Computed values

Calculations on the band of the antisymmetric N-H stretch of weakly hydrogen-bonded NH2 bonded to Si (one mode per cell) at the reacting site after the step N-H* + MoO2Cl2 → N-MoO2Cl* + HCl on Si(100)-(2×1) with 0.5 ML NH2 and 0.5 ML H (one of each on every dimer, NH2 all on one side of the row) (computational cell 1.2 nm² in area) with PBEsol (remark: the product may have lower forms) yield an average bond length for the stretching mode of 1.020 Å.